PET-OMat-S (machine-learned potential) run on Ni-Ag-In compound NiAg2In (P3m1, trigonal) (remark: without LO-TO splitting) finished: ω_max(Γ) = 223 1/cm